The band of the bend of CH bonded to two C and Hf (mixed with the C-C stretch of CH bonded to two C and Hf; the 4th highest in wavenumber of 6 such; 4 modes per cell) at the reacting site after the step O-H* + HfCp2Me2 → O-Hf(C5H5)2Me* + CH4 on low-cristobalite SiO<sub>2</sub>(101) (single-silanol coverage: 4.9 nm⁻²) (1.6 nm² per periodic cell) was studied in rev-vdW-DF2 (remark: not checked against measurements; the product may have lower forms), where its infrared intensity (per cell, field normal to the surface) equals 370 km/mol.
Within DFT (PBEsol), the band of the symmetric C-H stretch of CH3 bonded to C (one mode per cell) at the reacting site after the step Ge-H* + Hf(NEtMe)4 → Ge-NEtMe* + HfH(NEtMe)3 on Ge(100)-(2×1), with one H on each dimer atom (1.3 nm² cell) (remark: not checked against measurements; the product may have lower forms) is found to have an infrared intensity (per cell, field normal to the surface) of 1.6 km/mol.
The band of the twist of NH2 bonded to two Hf (mixed with the wag of NH2 bonded to two Hf; 2 modes per cell) at the reacting site before the step N-H* + MoO2Cl2 → N-MoO2Cl* + HCl on aminated m-HfO<sub>2</sub>(001) carrying 3.8 μ2-NH<sub>2</sub> and 3.8 μ2-OH per nm² (1.1 nm² per periodic cell) was studied in rev-vdW-DF2 (remark: not checked against measurements), where its infrared intensity (per cell, field normal to the surface) equals 2.8 km/mol.
Within rev-vdW-DF2, the band of the antisymmetric N-C stretch of CH3 bonded to N (mixed with the rock of CH3 bonded to N; one mode per cell) at the reacting site after the step SiMe3(NMe2) → SiMe3* + NMe2* on clean (111) surface of silver (1.2 nm² per periodic cell) (remark: not checked against measurements; the product may have lower forms) is found to have an infrared intensity (per cell, field normal to the surface) of 0.0 km/mol.
The band of the bend of SiH bonded to two Cl and Si (the higher in wavenumber of 2 such; one mode per cell) at the reacting site after the step SiHCl3(g) → SiHCl2* + Cl* (at the two atoms of one dimer (bare Si and bare Si)) on otherwise Cl-covered Si(001)-2×1 (2.4 nm² cell) was studied in DFT (PBEsol) (remark: not checked against measurements; the product may have lower forms; rough, from few k-points), where its infrared intensity (per cell, summed over both in-plane directions) equals 110 km/mol.
The band of the skeletal bend at CH bonded to two C and Ir (mixed with the Ir-C stretch of CH bonded to two C and Ir; the 2nd highest in wavenumber of 4 such; one mode per cell) at the reacting site after the step RuCp2 → Ru(C5H5)* + C5H5* on clean (111) surface of iridium (1.0 nm² per periodic cell) was studied in rev-vdW-DF2 (remark: not checked against measurements; the product may have lower forms), where its infrared intensity (per cell, field normal to the surface) equals 0.0 km/mol.
Within DFT (PBEsol), the band of the Ga-O stretch of O bonded to Ga, In and Zn (mixed with the Zn-O stretch of O bonded to two Ga and two Zn; one mode per cell) at the reacting site after the step O-H* + ZnEt2 → O-ZnEt* + C2H6 on amorphous InGaZnO<sub>4</sub> surface with 6.9 OH groups per nm² (1.2 nm² per periodic cell) (remark: not checked against measurements; one small patch, and a learned potential made the glass; the product may have lower forms; less sure, as it couples to atoms that were held) is found to have an infrared intensity (per cell, field normal to the surface) of 13 km/mol.
Within DFT (PBEsol), the band of the umbrella of CH3 bonded to Si (3 modes per cell) at the reacting site after the step SiMe3(NMe2) → SiMe3* + NMe2* on clean (100) surface of copper (1.0 nm² per periodic cell) (remark: not checked against measurements; the product may have lower forms) is found to have an infrared intensity (per cell, field normal to the surface) of 2.4 km/mol.
The band of the N-H stretch of NH bonded to two Si (one mode per cell) at the reacting site after the step N-H* + HfBr4 → N-HfBr3* + HBr on β-Si3N4(0001) with 6.0 NH2 and 6.0 NH per nm² (1.5 nm² cell) was studied in DFT (PBEsol) (remark: not checked against measurements; the product may have lower forms; rough, from few k-points), where its infrared intensity (per cell, summed over both in-plane directions) equals 16 km/mol.
Within r2SCAN+rVV10, the band of the C-H stretch of CH3 bonded to N (the higher in wavenumber of 2 such; 2 modes per cell) at the reacting site before the step NMe2* + H* → HNMe2 (earlier: HNMe2 dissociates at a bond to H) on clean (111) surface of rhodium (1.0 nm² per periodic cell) (remark: not checked against measurements) is found to have an infrared intensity (per cell, field normal to the surface) of 43 km/mol.
The band of the symmetric Ta-Cl stretch of Cl bonded to Ru and Ta (mixed with the Ru-Cl stretch of Cl bonded to Ru and Ta; one mode per cell) at the reacting site after the step TaCl5 → TaCl4* + Cl* on clean (0001) surface of ruthenium (1.0 nm² per periodic cell) was studied in DFT (PBEsol) (remark: not checked against measurements; the product may have lower forms), where its infrared intensity (per cell, field normal to the surface) equals 0.3 km/mol.
Within rev-vdW-DF2, the band of the rock of CH3 bonded to Si (the higher in wavenumber of 2 such; 3 modes per cell) at the reacting site after the step SiMe3(NMe2) → SiMe3* + NMe2* on bare monoclinic ZrO<sub>2</sub> (-111) slab (1.3 nm² per periodic cell) (remark: not checked against measurements; the product may have lower forms) is found to have an infrared intensity (per cell, field normal to the surface) of 19 km/mol.
Within r2SCAN+rVV10, the band of the antisymmetric deformation of CH3 bonded to Si (mixed with the umbrella of CH3 bonded to N; 6 modes per cell) at the reacting site after the step SiMe3(NMe2) → SiMe3* + NMe2* on pristine β-Ga<sub>2</sub>O<sub>3</sub>(010) (1.4 nm² per periodic cell) (remark: not checked against measurements; the product may have lower forms) is found to have an infrared intensity (per cell, field normal to the surface) of 7.8 km/mol.
Within rev-vdW-DF2, the band of the symmetric C-H stretch of CH3 bonded to Si (3 modes per cell) at the reacting site before the step SiMe3* → SiMe2* + Me* (earlier: SiMe3(NMe2) dissociates at its bond to NMe2) on clean (111) surface of aluminum (1.1 nm² per periodic cell) (remark: not checked against measurements) is found to have an infrared intensity (per cell, field normal to the surface) of 16 km/mol.
The band of the bend of OH bonded to two La (mixed with the bend of OH bonded to three La; the 3rd highest in wavenumber of 3 such; one mode per cell) at the reacting site before the step O-H* + HfCl4 → O-HfCl3* + HCl on hydroxylated hexagonal La2O3(0001), with 10.0 OH per nm² (1.2 nm² cell) was studied in DFT (PBEsol) (remark: not checked against measurements; one of several forms of this termination), where its infrared intensity (per cell, field normal to the surface) equals 19 km/mol.
Within rev-vdW-DF2, the band of the antisymmetric deformation of CH3 bonded to Mo and Si (mixed with the umbrella of CH3 bonded to Mo and Si; the lower in wavenumber of 2 such; one mode per cell) at the reacting site before the step Cl* + SiMe3* → SiMe3Cl (earlier: SiMe3Cl dissociates at its bond to Cl) on clean (110) surface of molybdenum (1.1 nm² per periodic cell) (remark: not checked against measurements) is found to have an infrared intensity (per cell, field normal to the surface) of 0.0 km/mol.
Within rev-vdW-DF2, the band of the rock of CH3 bonded to Si (the 3rd highest in wavenumber of 3 such; one mode per cell) at the reacting site after the step O-H* + SiMe3(NMe2) → O-SiMe3* + HNMe2 on hydroxylated (111) facet of bixbyite-structured Y<sub>2</sub>O<sub>3</sub> with 3.1 bridged OH groups/nm² (1.9 nm² per periodic cell) (remark: not checked against measurements; the product may have lower forms) is found to have an infrared intensity (per cell, field normal to the surface) of 0.1 km/mol.